First-principles data

Crystal  System  Functional  Remark  Initial-state oxygen 1s core-electron binding energy minus its mean value in the film without defects [eV]  Initial-state O 1s core-level binding energy shift relative to the same atom in the defect-free structure [eV]
amorphous InGaZnO₄ quenched at 270 K/ps  O atom (bonded to 1 In and 2 Ga; 3.56 Å from the defect) at interstitial H (charge +1; as a hydroxyl; nearest metals Ga at 2.3 Å, Zn at 2.5 Å, Zn at 2.6 Å, Ga at 2.6 Å and Zn at 2.8 Å)  r2SCAN  not checked against measurements; a learned potential made the glass; includes a lasting rearrangement of the glass; without the cell's charged background, about 0.2 eV higher per unit of positive charge; with the core hole its sign may differ  0.30  0.04